Calculated properties

platinum (111)/tin dioxide (110); r²SCAN+rVV10; spacing 1.82 Å
bismuth (0001)/polar orthorhombic hafnia-structured hafnium oxide (100); r²SCAN+rVV10; spacing 2.42 Å
gold (111)/tungsten trioxide (−101); r²SCAN+rVV10; spacing 2.28 Å
platinum (001)/tetragonal zirconia-structured hafnium oxide (001); r²SCAN+rVV10; spacing 1.84 Å
Sn(100) on Ti-ended PbTiO3(100) (tetragonal perovskite structure); r²SCAN+rVV10; spacing 2.57 Å
chromium (110)/calcium oxide (001); r²SCAN+rVV10; spacing 2.59 Å
TiAl(101) on LiYF4(101) (scheelite structure); r²SCAN+rVV10; spacing 1.79 Å
Ag(111) on TeO2(100) (paratellurite structure); r²SCAN+rVV10; spacing 2.53 Å
chromium (110)/lead fluoride (111); r²SCAN+rVV10; spacing 1.58 Å
Fe(110) on Si-ended La2SiO5(010) (X1 oxyorthosilicate structure); r²SCAN+rVV10; spacing 1.75 Å
zinc (0001)/hafnium silicate (101); r²SCAN+rVV10; spacing 2.41 Å
rhenium (0001)/niobium pentoxide (110); r²SCAN+rVV10; spacing 1.25 Å
iridium (111)/calcium fluoride (111); r²SCAN+rVV10; spacing 2.32 Å
iridium (111)/antimony trioxide (100); r²SCAN+rVV10; spacing 2.40 Å
tin (100)/lanthanum aluminate (10−14); r²SCAN+rVV10; spacing 2.16 Å
Fe(110) on ZrO2(−111) (baddeleyite structure); r²SCAN+rVV10; spacing 1.43 Å
titanium nitride (001)/baddeleyite-structured zirconia (−111); r²SCAN+rVV10; spacing 1.82 Å
In(101) on HfO2(−111) (baddeleyite structure); r²SCAN+rVV10; spacing 2.26 Å
nickel (001)/Sr-terminated strontium hafnate (010); r²SCAN+rVV10; spacing 2.28 Å
copper (111)/yttrium oxide (110); r²SCAN+rVV10; spacing 2.12 Å
cobalt (0001)/brookite-structured titanium dioxide (110); r²SCAN+rVV10; spacing 1.54 Å
gold (111)/lanthanum oxide (0001); r²SCAN+rVV10; spacing 2.42 Å
gold (111)/β-gallia-structured alumina (100); r²SCAN+rVV10; spacing 2.98 Å
antimony (0001)/baddeleyite-structured zirconia (−111); r²SCAN+rVV10; spacing 2.00 Å